DFT results

formula; method; remark; result; expt.
NiAs/AlP(001) stack; r2SCAN with HSE06 band edges; "this method failed a lab check: a barrier's change between two contacts on one III–V crystal; this method failed a lab check: a barrier's change between two nitrides or other such compounds on Si or Ge"; "n-type Schottky barrier height 0.83 eV; p-type Schottky barrier height 1.43 eV"; -
Y0.8La0.2O1.5/4H-SiC gate stack; r2SCAN with hybrid band edges; "a learned potential made the glass; this method failed a lab check: barrier for electrons"; conduction band offset (CBO, barrier for electrons) 0.131 eV; -
V(110)/Y2O3(110) (bixbyite structure) stack; r2SCAN+rVV10 with HSE06 band edges; -; n-type Schottky barrier height 1.41 eV; -
NiAl(110)/LiTaO3(10−10) (lithium niobate structure) stack; r2SCAN+rVV10 with HSE06 band edges; -; n-type Schottky barrier height 1.07 eV; -
HfGe on 3C-SiC(001); r2SCAN with HSE06 band edges; this method failed its lab check; "n-type Schottky barrier height 0.35 eV; p-type Schottky barrier height 1.87 eV"; -
Y5Sn3 on CdZnTe2(001); r2SCAN with HSE06 band edges; this method failed its lab check; "n-type Schottky barrier height 0.53 eV; p-type Schottky barrier height 0.95 eV"; -
AuGa/Si(111) stack; r2SCAN with HSE06 band edges; this method failed its lab check; "n-type Schottky barrier height 0.75 eV; p-type Schottky barrier height 0.37 eV"; -
Zr2Pd/β-Ga2O3(100) stack; r2SCAN with HSE06 band edges; this method failed its lab check; "n-type Schottky barrier height 0.17 eV; p-type Schottky barrier height 4.01 eV"; -
In on GaAs(110); r2SCAN with HSE06 band edges; "this method failed a lab check: a barrier's change between two contacts on one III–V crystal; this method failed a lab check: a barrier's change between two nitrides or other such compounds on Si or Ge"; "n-type Schottky barrier height 0.89 eV; p-type Schottky barrier height 0.33 eV"; In on GaAs: Schottky barrier for electrons = 0.82 eV (300 K, n-type), Schottky barrier for holes = 0.55 eV (single crystal, (110) face, in situ cleaved, p-type, UPS)
Pnma SrRuO3(010) on Pm-3m SrTiO3(100); r2SCAN+rVV10 with HSE06 band edges; this method failed a lab check: a barrier's change between two metals on one substrate; "n-type Schottky barrier height 1.00 eV; p-type Schottky barrier height 2.34 eV"; SrRuO3 on SrTiO3: Schottky barrier for electrons = 1.47 eV (298 K, Nb-doped, 0.01 wt%, internal photoemission)
monolayer MoS2 on As(0001); r2SCAN+rVV10 with HSE06 band edges; this method failed a lab check: a barrier's change between two contacts, against spectra; "n-type Schottky barrier height 0.245 eV; p-type Schottky barrier height 1.833 eV"; -
SrF2(111) covered by TaSe3(10-1); r2SCAN+rVV10 with HSE06 band edges; this method failed a lab check: a barrier's change between two metals on one substrate; "n-type Schottky barrier height 5.04 eV; p-type Schottky barrier height 4.03 eV"; -